We ran RPBE + dilute-defect thermodynamics with r2SCAN vibrations on Al on the Ta site (AlTa) in tetragonal tantalum trialuminide [I4/mmm, #139] (D022 structure) (remark: not checked against measurements) and found that its lg cd at thermal equilibrium, 400 °C, stoichiometric material, cd per lattice site is -14.3, its log10 of the equilibrium defect concentration per lattice site at 400 °C with 0.2 at.% excess Al is -6.8 and its log10 of the equilibrium defect concentration per lattice site at 400 °C with 0.2 at.% excess Ta is -19.8.
We ran r2SCAN+rVV10 on Mo_W–V_S complex in free-standing monolayer 2H-WS₂ and found that its most stable charge state for EF at midgap is 0.00 e.
When Al vacancy in Ni5Al3 [Cmmm] (site of multiplicity 2 and symmetry mmm, with the a axis shorter than b) is calculated with PBEsol + dilute-defect thermodynamics with r2SCAN vibrations (remark: the same calculation in r2SCAN missed its lab check on diffusion in compounds), the lg cd at thermal equilibrium, 400 °C, stoichiometric material, cd per lattice site is -12.2, the log10 of the equilibrium defect concentration per lattice site at 400 °C with 0.2 at.% excess Al is -13.0 and the log10 of the equilibrium defect concentration per lattice site at 400 °C with 0.2 at.% excess Ni is -11.4.
When a gain peak (mostly the Si-H stretch of SiH2 bonded to Cl and O) in the infrared difference spectrum (after less before, reacting groups only, field normal to the surface, 20 cm-1 line width) of the step O-H* + SiH2Cl2 → O-SiH2Cl* + HCl on hydroxylated α-Al2O3(0001), with 15.3 bridging OH per nm² (1.4 nm² cell) is calculated with r2SCAN+rVV10 (remark: not checked against measurements; the product may have lower forms), the increase in IIR per cell, reported as one line of the same peak amplitude is 5.3 km/mol.